Calculated properties

DFT (r2SCAN) gives molybdenum sesquisulfide (P2₁/m, #11) an electronic density of states near the Fermi level (within about 0.2 eV) of 0.409 states/eV per atom. DFT (LDA) gives InSnP (I4mm, #107) an electronic density of states near the Fermi level (within about 0.2 eV) of 0.461 states/eV per atom and a mean Fermi velocity ⟨vF⟩ of 9.560 10⁵ m/s. hybrid DFT (HSE06) gives Ta₅W₂ (C2/m, #12) (-1.5% biaxial strain in the (001) plane, other dimensions held) an electronic density of states near the Fermi level (within about 0.2 eV) of 0.696 states/eV per atom, an E(ε) − E(0) of 13.61 meV/atom and an average of the two in-plane principal stresses (tension taken as positive) of -8.635 GPa. DFT (r2SCAN) gives CoAl2 (I4/mmm) (on the lattice of RuAl2) an electronic density of states near the Fermi level (within about 0.2 eV) of 0.135 states/eV per atom, a spin polarization ratio near the Fermi energy of 59.12 % and a largest on-site spin moment of 1.159 Bohr magnetons. DFT-PBEsol gives V5Ge (Cmmm) (-0.75% biaxial strain in the (100) plane) an electronic density of states near the Fermi level (within about 0.2 eV) of 0.913 states/eV per atom, an E(ε) − E(0) of 1.452 meV/atom and an average of the two in-plane principal stresses (tension taken as positive) of -2.289 GPa. DFT (r2SCAN) gives BaCaPt (P4/nmm, #129) (remark: doubtful) an electronic density of states near the Fermi level (within about 0.2 eV) of 0.509 states/eV per atom. DFT (LDA) predicts that Au4Bi3Sb (I4/mmm) has an electronic density of states near the Fermi level (within about 0.2 eV) of 0.502 states/eV per atom. DFT-PBEsol predicts that Hf₂Zr₂N₃ (R3m, #160) (-0.8% uniaxial strain along [0001]) has an electronic density of states near the Fermi level (within about 0.2 eV) of 0.637 states/eV per atom, an E(ε) − E(0) of 0.861 meV/atom and a uniaxial stress (tension positive) of -2.553 GPa. vdW-DF3-opt1 gives Sc₃RuIr₂Al₃ (P-62m, #189) (-1.2% uniaxial strain along [0001]) (remark: doubtful) an electronic density of states near the Fermi level (within about 0.2 eV) of 0.773 states/eV per atom. vdW-DF3-opt2 predicts that MgSc₂Ru (P4/mmm, #123) has an electronic density of states near the Fermi level (within about 0.2 eV) of 0.564 states/eV per atom, a mean Fermi velocity ⟨vF⟩ of 3.248 10⁵ m/s, a Hill shear modulus of 37.11 GPa, a modulus of elasticity (Hill average) of 94.70 GPa, an elastic tensor component C11 of 176.6 GPa and an elastic tensor component C12 of 37.78 GPa. MS1 gives CaCuAsF (P4/nmm, #129) (+1% uniaxial strain along [100]) an electronic density of states near the Fermi level (within about 0.2 eV) of 0.342 states/eV per atom. TM gives lanthanum bismuthide (P4/mmm, #123) (at 4.5 GPa) an electronic density of states near the Fermi level (within about 0.2 eV) of 0.483 states/eV per atom. DFT-PBEsol gives LaCo₂GeSb (P4/nmm, #129) an electronic density of states near the Fermi level (within about 0.2 eV) of 0.829 states/eV per atom, a spin polarization ratio near the Fermi energy of 8.36 % and a largest on-site spin moment of 0.606 Bohr magnetons. PBEsol+SOC gives VH4 (C2/c) (on the lattice of SnH4) an electronic density of states near the Fermi level (within about 0.2 eV) of 0.979 states/eV per atom, a largest on-site spin moment of 1.052 Bohr magnetons and a magnitude of the largest atomic orbital magnetic moment of 0.021 Bohr magnetons. vdW-DF2 predicts that ScTiPd6 (P4/mmm) (-2% biaxial strain in the (001) plane) (remark: doubtful) has an electronic density of states near the Fermi level (within about 0.2 eV) of 0.350 states/eV per atom. DFT (LDA) predicts that Mn₈N (Fm-3m, #225) (remark: doubtful: the cell isn't fully relaxed) has an electronic density of states near the Fermi level (within about 0.2 eV) of 0.945 states/eV per atom, a spin polarization ratio near the Fermi energy of 23.28 % and a largest on-site spin moment of 1.063 Bohr magnetons. r2SCAN+rVV10 predicts that In₃Sn₅ (Pmmm, #47) has an electronic density of states near the Fermi level (within about 0.2 eV) of 0.458 states/eV per atom. DFT (LDA) gives Heusler Co₂FeGa an electronic density of states near the Fermi level (within about 0.2 eV) of 0.400 states/eV per atom, a mean Fermi velocity ⟨vF⟩ of 4.607 10⁵ m/s, a spin polarization ratio near the Fermi energy of 9.27 %, a Hill shear modulus of 97.48 GPa, a modulus of elasticity (Hill average) of 257.0 GPa and an elastic tensor component C11 of 302.1 GPa. DFT-PBEsol gives Zr₂CoPtSi₂ (C2/m, #12) an electronic density of states near the Fermi level (within about 0.2 eV) of 0.485 states/eV per atom, a Hill shear modulus of 113.8 GPa, a modulus of elasticity (Hill average) of 285.8 GPa, a Poisson's ratio (Hill) of 0.255, a speed of sound (longitudinal, polycrystalline) of 6.231 km s⁻¹ and a S-wave velocity of the polycrystalline material of 3.571 km s⁻¹. DFT (r2SCAN) gives Nb₂BiS₆ (C2/m, #12) (-1% biaxial strain in the (001) plane) an electronic density of states near the Fermi level (within about 0.2 eV) of 0.149 states/eV per atom, an E(ε) − E(0) of 2.104 meV/atom and an average of the two in-plane principal stresses (tension taken as positive) of -1.379 GPa. r2SCAN+rVV10 gives Ni2CuIn2 (P3m1) an electronic density of states near the Fermi level (within about 0.2 eV) of 0.557 states/eV per atom. r2SCAN+rVV10 gives Sr₂PtNi₃ (R-3m, #166) an electronic density of states near the Fermi level (within about 0.2 eV) of 0.810 states/eV per atom. DFT (LDA) gives MoSeTe (C2/m) an electronic density of states near the Fermi level (within about 0.2 eV) of 0.329 states/eV per atom. DFT (r2SCAN) predicts that W2As3 (C2/m) has an electronic density of states near the Fermi level (within about 0.2 eV) of 0.326 states/eV per atom.